* InCu2Ga [P4/mmm]: HISS (remark: doubtful: it includes the strain energy of another functional's geometry) alloy formation enthalpy from the Pm-3m parent compounds In3Ga and Cu3Ga 88.61 meV atom⁻¹
* Cu4GaGe [C2/m]: DFT-PBEsol average DOS within approximately ±0.4 eV of the Fermi level 0.228 states/eV per atom